{"formula": "Tl12PdNi", "sg": "I4/mmm", "xc": "DFT-LDA", "remark": "doubtful: it includes the strain energy of another functional's geometry", "E_mix (ref. PdTl6 and NiTl6, both P4/mmm) [meV per atom]": 0.284}